CsSiS3 (P-1), -1.5% uniaxial strain along [100]; optB88-vdW; volume 28.1 Å³ per atom